Simulation summary

crystal; space group; method; result
tetragonal Ca-Ir-In compound CaIrIn6; P4/mmm; r²SCAN; "calcium 3d density of states at the Fermi energy per eV per calcium atom 0.24; iridium 5d density of states at the Fermi energy per eV per iridium atom 0.37; indium 5s density of states at the Fermi energy per eV per indium atom 0.047; indium 5p density of states at the Fermi energy per eV per indium atom 0.31"
rhombohedral palladium telluride (Pd3Te8); R-3; r2SCAN+rVV10; "palladium 4d density of states at the Fermi energy per eV per palladium atom 0.34; tellurium 5s density of states at the Fermi energy per eV per tellurium atom 0.029; tellurium 5p density of states at the Fermi energy per eV per tellurium atom 0.46"
Sc2HfGa9; P4/mmm; r²SCAN; "scandium 3d density of states at the Fermi energy per eV per scandium atom 0.45; hafnium 5d density of states at the Fermi energy per eV per hafnium atom 0.50; gallium 4s density of states at the Fermi energy per eV per gallium atom 0.10; gallium 4p density of states at the Fermi energy per eV per gallium atom 0.20"
La2Pd2Si; C2/c; r²SCAN; "lanthanum 5d density of states at the Fermi energy per eV per lanthanum atom 0.44; lanthanum 4f density of states at the Fermi energy per eV per lanthanum atom 0.043; palladium 4d density of states at the Fermi energy per eV per palladium atom 0.10; silicon 3p density of states at the Fermi energy per eV per silicon atom 0.18"
orthorhombic Sc-Ru-Al compound Sc6Ru5Al; Immm; r²SCAN; "scandium 3d density of states at the Fermi energy per eV per scandium atom 0.31; ruthenium 4d density of states at the Fermi energy per eV per ruthenium atom 0.25; aluminum 3p density of states at the Fermi energy per eV per aluminum atom 0.35"
Au5Zn4; Immm; r²SCAN; "gold 5d density of states at the Fermi energy per eV per gold atom 0.063; zinc 3d density of states at the Fermi energy per eV per zinc atom 0.005"
monoclinic Sc-Rh-Ir compound Sc4RhIr; C2/c; r²SCAN; "scandium 3d density of states at the Fermi energy per eV per scandium atom 0.94; rhodium 4d density of states at the Fermi energy per eV per rhodium atom 0.14; iridium 5d density of states at the Fermi energy per eV per iridium atom 0.20"
orthorhombic hafnium cobalt nitride (Hf4CoN2); Cmcm; r²SCAN; "hafnium 5d density of states at the Fermi energy per eV per hafnium atom 0.41; cobalt 3d density of states at the Fermi energy per eV per cobalt atom 0.62; nitrogen 2p density of states at the Fermi energy per eV per nitrogen atom 0.067"
CaAu2Bi; Amm2; r²SCAN; "calcium 3d density of states at the Fermi energy per eV per calcium atom 0.32; gold 5d density of states at the Fermi energy per eV per gold atom 0.080; bismuth 6s density of states at the Fermi energy per eV per bismuth atom 0.022; bismuth 6p density of states at the Fermi energy per eV per bismuth atom 0.69"
hexagonal Sc-Fe-Al-Sn compound Sc3FeAl3Sn2; P-62m; r²SCAN; "scandium 3d density of states at the Fermi energy per eV per scandium atom 0.19; iron 3d density of states at the Fermi energy per eV per iron atom 0.20; aluminum 3p density of states at the Fermi energy per eV per aluminum atom 0.024; tin 5s density of states at the Fermi energy per eV per tin atom 0.001; tin 5p density of states at the Fermi energy per eV per tin atom 0.029"
orthorhombic Ca-Au-Zn compound CaAu2Zn5; Immm; r²SCAN; "calcium 3d density of states at the Fermi energy per eV per calcium atom 0.49; gold 5d density of states at the Fermi energy per eV per gold atom 0.055; zinc 3d density of states at the Fermi energy per eV per zinc atom 0.006"
tetragonal tungsten germanide (WGe2); I4/mmm; r²SCAN; "tungsten 5d density of states at the Fermi energy per eV per tungsten atom 0.42; germanium 4s density of states at the Fermi energy per eV per germanium atom 0.020; germanium 4p density of states at the Fermi energy per eV per germanium atom 0.052"
orthorhombic CaRhP2O7; Imma; r²SCAN; "calcium 3d density of states at the Fermi energy per eV per calcium atom 0.005; rhodium 4d density of states at the Fermi energy per eV per rhodium atom 1.22; phosphorus 3p density of states at the Fermi energy per eV per phosphorus atom 0.003; oxygen 2p density of states at the Fermi energy per eV per oxygen atom 0.043"
cubic Y-Rh-Bi compound YRhBi; F-43m; r²SCAN; "yttrium 4d density of states at the Fermi energy per eV per yttrium atom 0.91; rhodium 4d density of states at the Fermi energy per eV per rhodium atom 0.97; bismuth 6s density of states at the Fermi energy per eV per bismuth atom 0.016; bismuth 6p density of states at the Fermi energy per eV per bismuth atom 0.78"
Sc6CP2S3; C2/m; r²SCAN; "scandium 3d density of states at the Fermi energy per eV per scandium atom 0.51; carbon 2p density of states at the Fermi energy per eV per carbon atom 0.050; phosphorus 3p density of states at the Fermi energy per eV per phosphorus atom 0.070; sulfur 3p density of states at the Fermi energy per eV per sulfur atom 0.056"
orthorhombic Zn-Al compound ZnAl5; Amm2; r²SCAN; "zinc 3d density of states at the Fermi energy per eV per zinc atom 0.015; aluminum 3p density of states at the Fermi energy per eV per aluminum atom 0.26"